Within r2SCAN+rVV10 with HSE06 band edges, cubic RbBr(100) deposited on cubic ZnAl₂S₄(100) is found to have a valence-band offset (RbBr minus ZnAl₂S₄) of -0.101 eV and a conduction-band offset (RbBr minus ZnAl₂S₄) of 1.85 eV.
Within r2SCAN+rVV10 with HSE06 band edges, cubic NaF(100) deposited on rhombohedral YOF(0001) is found to have a valence-band offset (NaF minus YOF) of -1.88 eV and a conduction-band offset (NaF minus YOF) of 0.296 eV.
Within r2SCAN+rVV10 with HSE06 band edges, cubic KMgF₃(110) deposited on orthorhombic Sr₃SiO(100) is found to have a valence-band offset (KMgF₃ minus Sr₃SiO) of -8.56 eV and a conduction-band offset (KMgF₃ minus Sr₃SiO) of 0.556 eV.
Within r2SCAN+rVV10 with HSE06 band edges, orthorhombic BeSiN₂(100) deposited on SnSe(100) (Pnma) is found to have a valence-band offset (BeSiN₂ minus SnSe) of -1.87 eV and a conduction-band offset (BeSiN₂ minus SnSe) of 3.65 eV.